Simulation summary

A neutral K vacancy (10-fold site) in K4CdP2 (space group R-3m) (28-atom cell) was studied in PBE0, where its theoretical HOMO-LUMO gap equals 1.175 eV, its total magnetization of the cell equals 1 μB and its largest local spin magnetic moment μ$_{spin}$ equals 0.109 μB.
N$_{O}$ (next to 3 Mg and 1 Zn) in ordered Mg$_{0.4}$Zn$_{0.6}$O (space group Imm2) (20% N) was studied in mBJ, where its theoretical HOMO-LUMO gap equals 0.000 eV.
AlGaNP (space group R3m) was studied in PBE+D3(BJ), where its theoretical HOMO-LUMO gap equals 0.000 eV.
Within LDA, a vanadium dopant on a W site (site 2 of 2) in W$_2$Mo$_2$SSe$_7$ (space group P3m1) (1 in 6) is found to have a theoretical HOMO-LUMO gap of 0.000 eV.
rhombohedral Sb$_2$Te$_3$ was studied in PBEsol+D3(BJ), where its theoretical HOMO-LUMO gap equals 0.040 eV.
Neutral Vac$_{Al}$ in GaAlAsSb (space group P3m1) (under -2% of biaxial strain in the (0001) plane (on the ordered crystal's own axes), 36-atom cell) was studied in LDA, where its theoretical HOMO-LUMO gap equals 0.000 eV and its theoretical width of the largest electronic gap close to E$_F$ equals 0.223 eV.
CuGaSeTe (space group I2$_1$2$_1$2$_1$) was studied in LDA, where its theoretical HOMO-LUMO gap equals 0.137 eV.
C$_{N}$ (site 5 of 8) in ordered Si$_{1.5}$Ge$_{1.5}$N$_4$ (space group Pm) (6.25% C) was studied in PBE0@PBE, where its theoretical HOMO-LUMO gap equals 2.564 eV, its total magnetization of the cell equals 1 μB and its largest local spin magnetic moment μ$_{spin}$ equals 0.228 μB.
Cd$_{Mn}$ (site 1 of 2) in Mn$_3$O$_4$ (space group I4$_1$/amd) (1 in 12) was studied in GGA-PBE (remark: not the ground state), where its theoretical HOMO-LUMO gap equals 0.167 eV.
In$_{Cd}$ in ordered Cd$_{0.5}$Zn$_{0.5}$O (space group Pmm2) (under +1% of biaxial strain in the (100) plane (on the ordered crystal's own axes), 25% In) was studied in r²SCAN, where its theoretical HOMO-LUMO gap equals 0.000 eV.
Pb$_{Ga}$ (site 2 of 4) in Ga$_2$AlSb$_3$ (space group Pm) (1 in 8) was studied in mBJ, where its theoretical HOMO-LUMO gap equals 0.000 eV.
P$_{Te}$ (site 3 of 3) in ordered GaTe$_{0.75}$Se$_{0.25}$ (space group P-3m1) (1 in 18) was studied in PBE+D3(BJ), where its theoretical HOMO-LUMO gap equals 0.000 eV.